First-principles data

r2SCAN run on Ca1 Ga6 Mg6 (space group Immm) finished: states at the Fermi level per eV per atom of its element (Ca 3d) = 0.31, states at the Fermi level per eV per atom of its element (Ga 4s) = 0.091, states at the Fermi level per eV per atom of its element (Ga 4p) = 0.30
r2SCAN run on Cu6 Fe1 S8 Sn1 (space group F-43m) finished: states at the Fermi level per eV per atom of its element (Cu 3d) = 0.62, states at the Fermi level per eV per atom of its element (Fe 3d) = 0.36, states at the Fermi level per eV per atom of its element (Sn 5s) = 0.006, states at the Fermi level per eV per atom of its element (Sn 5p) = 0.034, states at the Fermi level per eV per atom of its element (S 3p) = 0.56
r2SCAN run on Co5 Cu1 Se8 (space group F-43m) finished: states at the Fermi level per eV per atom of its element (Cu 3d) = 0.17, states at the Fermi level per eV per atom of its element (Co 3d) = 0.26, states at the Fermi level per eV per atom of its element (Se 4p) = 0.25
r2SCAN run on Hf3 Sb1 (space group I-4) finished: states at the Fermi level per eV per atom of its element (Hf 5d) = 0.64, states at the Fermi level per eV per atom of its element (Sb 5s) = 0.009, states at the Fermi level per eV per atom of its element (Sb 5p) = 0.068
r2SCAN run on Au2 Mg1 Sc2 (space group P4/mbm) finished: states at the Fermi level per eV per atom of its element (Sc 3d) = 1.23, states at the Fermi level per eV per atom of its element (Au 5d) = 0.068
r2SCAN run on In3 La2 Mg1 (space group Fmmm) finished: states at the Fermi level per eV per atom of its element (La 5d) = 1.14, states at the Fermi level per eV per atom of its element (La 4f) = 0.072, states at the Fermi level per eV per atom of its element (In 5s) = 0.014, states at the Fermi level per eV per atom of its element (In 5p) = 0.30
r2SCAN run on As2 Ca1 Pd5 (space group Immm) finished: states at the Fermi level per eV per atom of its element (Ca 3d) = 0.33, states at the Fermi level per eV per atom of its element (Pd 4d) = 0.52, states at the Fermi level per eV per atom of its element (As 4s) = 0.030, states at the Fermi level per eV per atom of its element (As 4p) = 0.76
r2SCAN run on Ge1 Rh1 Ru1 Zn1 (space group F-43m) finished: states at the Fermi level per eV per atom of its element (Ru 4d) = 0.53, states at the Fermi level per eV per atom of its element (Rh 4d) = 0.27, states at the Fermi level per eV per atom of its element (Zn 3d) = 0.017, states at the Fermi level per eV per atom of its element (Ge 4s) = 0.048, states at the Fermi level per eV per atom of its element (Ge 4p) = 0.12